Relaxed structures from a DFT study of Zr at the coincidence interface of Rh(111) with β-Si3N4(0001)

They can include metastable forms and reference structures, such as a clean host or a free molecule. Learned potentials proposed many of the starting structures, and made any amorphous part.

A slab (N96Rh125Si72), relaxed in r2SCAN with the first 67 atoms held:
293
Lattice="13.4368 0 0 -6.7184 11.6366 0 0 0 34" pbc="T T F"
N 11.208 1.063 15.329
N 2.041 1.396 15.323
N 6.912 1.42 15.329
N 4.489 4.951 15.323
N 0.187 5.293 15.323
N 8.804 5.268 15.328
N -2.246 8.872 15.328
N 6.876 9.137 15.328
N 2.033 9.157 15.329
Si 5.164 1.599 15.392
Si -1.199 2.487 15.392
Si 9.484 3.669 15.429
Si -1.53 5.523 15.445
Si 5.546 6.323 15.445
Si 2.751 7.554 15.392
Si 5.152 9.348 15.429
Si -1.201 10.26 15.429
Si -4.018 11.432 15.445
N -2.229 3.907 15.501
N 4.496 7.736 15.501
N -2.269 11.634 15.501
N 2.239 3.88 16.629
N 8.957 0.001 16.717
Si 1.521 2.249 16.732
N -0.155 2.424 16.71
N 4.697 2.535 16.71
Si 4.01 4.074 16.732
Si 1.185 5.317 16.732
N 2.175 6.682 16.71
N -4.48 7.759 16.713
Si 10.708 0.245 16.761
Si 7.87 1.396 16.761
N 9.006 2.753 16.848
Si 8.342 6.039 16.802
N 6.59 6.101 16.846
N -1.86 6.539 16.846
Si -2.683 8.087 16.802
Si 7.775 9.151 16.802
Si 1.574 9.999 16.761
N 4.597 10.22 16.848
N -0.169 10.304 16.848
N -4.733 10.638 16.846
Rh 6.217 4.757 18.527
Rh -0.51 6.887 18.527
Rh -5.709 11.633 18.527
Rh 10.272 2.327 18.563
Rh 8.904 4.658 18.646
Rh -1.767 9.263 18.646
Rh 3.595 9.336 18.563
Rh 6.298 9.356 18.646
Rh -0.433 11.614 18.563
Rh -0.466 2.344 18.696
Rh 4.921 2.306 18.696
Rh 2.261 6.99 18.696
Rh 3.647 0.03 18.823
Rh 8.957 0.001 18.842
Rh 11.728 0.05 18.779
Rh 7.529 2.376 18.779
Rh -1.799 4.586 18.823
Rh -3.114 6.835 18.813
Rh 4.869 7.025 18.823
Rh 7.474 7.038 18.813
Rh 0.896 9.214 18.779
Rh -4.362 9.404 18.813
Rh 2.267 2.317 18.878
Rh 0.871 4.637 18.878
Rh 3.578 4.686 18.878
N 4.451 7.881 6.438
N 4.457 0.208 6.491
N 4.73 3.7 6.47
N 11.195 3.873 6.5
Si 6.11 7.143 6.631
N 11.189 1.043 6.708
N 1.851 1.399 6.68
N 0.213 5.304 6.684
N 8.813 5.323 6.729
N 2.059 9.23 6.729
N 6.848 1.653 6.771
Si 5.244 2.054 6.837
N 6.739 8.885 6.83
N -2.247 8.972 6.755
Si 2.801 0.126 6.916
Si 12.012 2.4 6.945
Si -1.369 5.329 6.936
Si 2.794 7.817 6.931
Si 5.135 9.371 6.949
Si 9.5 3.894 6.953
Si -1.483 10.383 6.969
Si 3.974 3.849 8.028
Si 1.209 5.294 8.039
Si -2.697 8.004 8.044
N 8.911 0.054 8.09
Si 10.633 0.287 8.103
Si 7.841 1.463 8.078
Si 1.484 2.268 8.052
N 2.217 3.875 8.061
Si 8.316 6.143 8.104
N -2.038 6.337 8.142
N 6.549 6.413 8.133
N 2.323 6.697 8.118
N -4.45 7.771 8.079
Si 7.95 9.152 8.123
Si 1.497 10.086 8.071
N -4.5 10.613 8.119
N -0.268 2.538 8.182
N 9.017 2.833 8.198
N -0.249 10.335 8.181
N 4.673 10.308 8.236
N 4.497 2.254 8.407
N 4.517 4.855 9.475
Si 5.5 6.301 9.527
N 4.488 7.784 9.515
N 11.19 1.056 9.616
N 1.917 1.395 9.582
N 6.94 1.45 9.632
Si -1.219 2.479 9.646
N -2.238 3.918 9.583
N 8.705 5.299 9.61
N 0.251 5.371 9.567
Si -1.499 5.529 9.622
Si 2.722 7.598 9.596
N -2.2 8.726 9.598
N 1.962 9.187 9.574
N 6.964 9.229 9.599
Si -1.212 10.166 9.644
Si -4.043 11.448 9.627
Si 5.189 1.505 9.711
Si 9.446 3.71 9.651
Si 5.218 9.386 9.654
N -2.28 11.545 9.653
Si 10.696 0.202 11.039
Si 7.922 1.419 11.04
Si 1.526 2.273 11.017
N 2.251 3.878 11.006
Si 4.009 4.047 10.967
Si 1.217 5.301 11.004
Si 8.22 6.153 11.031
N 6.466 6.321 11.012
N 2.252 6.734 11.027
N 8.946 7.755 11.045
Si -2.74 7.939 11.033
Si 1.524 10.032 11.026
N 2.241 11.635 11.05
N 4.703 2.434 11.104
N -0.228 2.476 11.064
N 8.957 2.85 11.077
N -2.007 6.344 11.068
Si 7.92 9.174 11.051
N -0.224 10.194 11.075
N 4.715 10.23 11.075
N -4.511 10.602 11.076
N 4.5 4.9 12.438
N 11.217 1.03 12.486
N 1.99 1.408 12.472
N 6.947 1.437 12.494
Si 5.191 1.607 12.527
Si -1.205 2.47 12.503
Si 9.447 3.698 12.517
N -2.243 3.89 12.529
N 0.23 5.331 12.46
N 8.704 5.292 12.48
Si -1.523 5.496 12.514
Si 5.516 6.332 12.482
Si 2.734 7.571 12.482
N 4.481 7.759 12.503
N -2.235 8.787 12.482
N 2.002 9.17 12.473
N 6.932 9.187 12.49
Si 5.186 9.363 12.518
Si -1.208 10.216 12.515
Si -3.993 11.446 12.518
N -2.243 11.633 12.548
Si 10.706 0.183 13.914
Si 7.93 1.422 13.916
Si 1.525 2.271 13.903
N -0.225 2.458 13.931
N 4.707 2.466 13.945
N 2.241 3.883 13.923
Si 3.995 4.072 13.889
Si 1.204 5.307 13.9
Si 8.247 6.146 13.921
N 6.498 6.317 13.95
N 2.24 6.73 13.92
Si -2.735 7.958 13.922
Si 7.911 9.17 13.926
Si 1.524 10.029 13.908
N 8.964 2.844 13.963
N -2.004 6.359 13.964
N 8.955 7.756 13.955
N -0.224 10.214 13.961
N 4.697 10.211 13.962
N -4.506 10.6 13.967
N 2.242 11.634 13.951
Rh 11.619 1.544 20.85
Rh 0.89 1.524 20.922
Rh 6.286 1.527 20.851
Rh 4.947 3.885 20.922
Rh 0.877 6.217 20.921
Rh 8.921 6.185 20.913
Rh -3.104 8.508 20.913
Rh 2.249 8.555 20.85
Rh 4.916 8.554 20.949
Rh 7.617 8.569 20.912
Rh 3.631 1.54 20.979
Rh 8.953 1.556 20.958
Rh -0.479 3.837 20.979
Rh 2.238 3.872 21.032
Rh 7.598 3.891 20.963
Rh 10.287 3.852 20.952
Rh -1.786 6.183 20.962
Rh 3.564 6.249 20.979
Rh 6.25 6.205 20.963
Rh -0.454 8.508 20.964
Rh 0.888 10.849 20.957
Rh -4.467 10.873 20.963
Rh -1.767 10.855 20.953
Rh 3.593 10.857 20.96
Rh 6.292 10.863 20.966
Rh -0.441 0.771 23.133
Rh 2.244 0.773 23.149
Rh 4.942 0.772 23.141
Rh 7.616 0.775 23.129
Rh 10.303 0.767 23.128
Rh 6.266 3.104 23.134
Rh 8.947 3.104 23.144
Rh 11.637 3.083 23.143
Rh -0.449 5.42 23.149
Rh 4.921 5.428 23.149
Rh 10.289 5.416 23.131
Rh 0.89 7.746 23.134
Rh 3.574 7.767 23.14
Rh 6.268 7.768 23.129
Rh 8.957 7.752 23.093
Rh -3.122 10.074 23.131
Rh -0.45 10.068 23.144
Rh 2.234 10.079 23.129
Rh 4.938 10.086 23.145
Rh 0.886 3.099 23.166
Rh 3.585 3.09 23.167
Rh 2.244 5.433 23.165
Rh 7.595 5.434 23.152
Rh -1.791 7.733 23.152
Rh -5.806 10.091 23.154
Rh -0.458 2.318 25.312
Rh 2.241 2.321 25.339
Rh 4.934 2.316 25.312
Rh 7.611 2.316 25.324
Rh 10.294 2.318 25.305
Rh -1.798 4.644 25.324
Rh 0.894 4.646 25.338
Rh 3.58 4.65 25.337
Rh 6.268 4.643 25.323
Rh 8.954 4.648 25.319
Rh -3.144 6.972 25.298
Rh -0.443 6.977 25.323
Rh 2.241 6.987 25.311
Rh 4.925 6.983 25.323
Rh 7.614 6.986 25.297
Rh -4.472 9.298 25.3
Rh -1.79 9.3 25.32
Rh 0.9 9.304 25.323
Rh 3.584 9.31 25.304
Rh 6.272 9.305 25.32
Rh -5.828 11.635 25.324
Rh -3.129 11.627 25.324
Rh -0.443 11.628 25.304
Rh 2.239 11.63 25.312
Rh 4.924 11.635 25.324
Rh 0.895 1.548 27.476
Rh 3.587 1.544 27.479
Rh 6.271 1.544 27.472
Rh 8.954 1.545 27.47
Rh 11.64 1.551 27.471
Rh -0.455 3.874 27.481
Rh 2.239 3.876 27.492
Rh 4.926 3.875 27.475
Rh 7.612 3.878 27.477
Rh 10.298 3.877 27.475
Rh -1.791 6.205 27.46
Rh 0.896 6.205 27.474
Rh 3.584 6.209 27.479
Rh 6.272 6.202 27.46
Rh 8.956 6.206 27.46
Rh -3.138 8.528 27.462
Rh -0.449 8.528 27.479
Rh 2.243 8.533 27.471
Rh 4.927 8.532 27.475
Rh 7.617 8.529 27.463
Rh -4.483 10.858 27.462
Rh -1.791 10.856 27.476
Rh 0.899 10.858 27.471
Rh 3.581 10.862 27.472
Rh 6.271 10.859 27.478
